- Co₂GeSi (space group Cm), +0.8% [001] uniaxial strain: MACE-MPA-0 (machine-learned potential) elastic strain energy 0.583 meV atom⁻¹, uniaxial stress σ (positive in tension) 1.855 GPa